Calculated properties

strontium magnesium oxide (SrMgO2) (space group P4/nmm); r2SCAN-L; ΔHf: -2.81 eV per atom
hafnium titanium oxide (HfTi2O) (space group Cmmm); LAK; ΔHf: -1.53 eV per atom
Pb3S2Se (space group P4/mmm); revTPSS (remark: doubtful: it includes the strain energy of another functional's geometry); ΔHf: -0.56 eV per atom
ZnGeN2 (space group R3m); PET-OMat-S (machine-learned potential) (remark: doubtful: it includes the strain energy of another functional's geometry); ΔHf: -0.06 eV per atom
titanium ruthenium zinc germanide (TiRu4Zn2Ge) (space group P4/mmm); AM05; ΔHf: -0.28 eV per atom
Mg5S4Te (space group R3m); DFT (PBEsol); ΔHf: -1.27 eV per atom
Mg2SnSiP4 (space group I-4); rVV10; ΔHf: -0.41 eV per atom
calcium sulfide (CaS3) (space group Aea2); MACE-MPA-0 (machine-learned potential) (remark: doubtful: it relaxed to a cell whose proportions differ from the given one's by over 8%); ΔHf: -0.95 eV per atom
Ti2Ag5Au (space group Cmmm); DFT-LDA (remark: doubtful: it includes the strain energy of another functional's geometry); ΔHf: 0.01 eV per atom
cadmium chloride (CdCl3) (space group C2); WC (remark: doubtful: it includes the strain energy of another functional's geometry); ΔHf: -0.79 eV per atom
barium scandium hafnium oxide (BaSc2HfO6) (space group R3); DFT-LDA (remark: doubtful: it includes the strain energy of another functional's geometry); ΔHf: -3.74 eV per atom
intermetallic Sc4Zn3CdSn4 (space group Imm2); DFT (PBEsol); ΔHf: -0.45 eV per atom
intermetallic AlHfPtPd (space group F-43m); optB88-vdW (remark: doubtful: it includes the strain energy of another functional's geometry); ΔHf: -1.01 eV per atom
Pb3Sn2SeTe4 (space group I4mm); DFT-LDA; ΔHf: -0.35 eV per atom
TiSiO4 (space group P6_3mc); optPBE-vdW; ΔHf: -3.03 eV per atom
calcium copper ruthenium germanide (CaCuRuGe2) (space group I-4m2); optB86b-vdW; ΔHf: -0.39 eV per atom
intermetallic RuCu3 (space group P-6m2); vdW-DF-C09; ΔHf: 0.19 eV per atom
MgAgS2O6 (space group C2/m); r2SCAN+D3(BJ); ΔHf: -1.48 eV per atom
indium aluminum sulfide (InAlS2) (space group Pnma); r2SCAN meta-GGA; ΔHf: -0.91 eV per atom
titanium oxide (Ti4O) (space group Pm-3m); RPA@r2SCAN; ΔHf: -1.15 eV per atom
In2B3N5 (space group I-4m2); r2SCAN meta-GGA; ΔHf: -0.24 eV per atom
intermetallic Ba2AuCuAl6 (space group R-3m); OFR2 (remark: doubtful: it includes the strain energy of another functional's geometry); ΔHf: -0.28 eV per atom
B5N2As3 (space group Imm2); PET-MAD-S 1.6 (machine-learned potential); ΔHf: -0.04 eV per atom
cadmium mercury telluride (Cd4HgTe5) (space group R3m); PET-MAD-S 1.6+D3(BJ) (machine-learned potential); ΔHf: -0.47 eV per atom
K3RbAg2Sb2 (space group Pm); r2SCAN meta-GGA; ΔHf: -0.50 eV per atom
InGa2AlSb3As (space group Amm2); PET-MAD-S 1.6 (machine-learned potential); ΔHf: -0.27 eV per atom
AgInGeO4 (space group I-4); r2SCAN meta-GGA; ΔHf: -1.37 eV per atom
copper titanium selenide (Cu4TiSe4) (space group I-42m); SCAN (remark: doubtful: it includes the strain energy of another functional's geometry); ΔHf: -0.54 eV per atom
intermetallic BaRu2Sn2 (space group I4/mmm); vdW-DF-cx (remark: doubtful: it includes the strain energy of another functional's geometry); ΔHf: -0.22 eV per atom
intermetallic RhNiCuAl3 (space group P4mm); MACE-MPA-0 (machine-learned potential); ΔHf: -0.65 eV per atom
Sr3Sc2Cu2O5Se2 (space group I4/mmm); HSE06 hybrid DFT; ΔHf: -2.55 eV per atom
titanium oxide (Ti6O) (space group Cmmm); MACE-MPA-0 (machine-learned potential); ΔHf: -0.80 eV per atom